Simulation summary

PET-OMat-S (machine-learned potential) predicts that CuS2 [Pa-3] (started as Pbca) (remark: doubtful: it includes the strain energy of another functional's geometry) has a heat of formation of -0.09 eV per atom. DFT-LDA gives TiP2S6 [Fdd2, orthorhombic] (remark: doubtful: it includes the strain energy of another functional's geometry) a heat of formation of -0.66 eV per atom. LAK predicts that AgInCl4 [C2/m, monoclinic] (remark: doubtful: it includes the strain energy of another functional's geometry) has a heat of formation of -1.28 eV per atom. MACE-MPA-0 (machine-learned potential) gives gold dioxide [Fm-3m, cubic] (remark: doubtful: it includes the strain energy of another functional's geometry) a heat of formation of 0.27 eV per atom.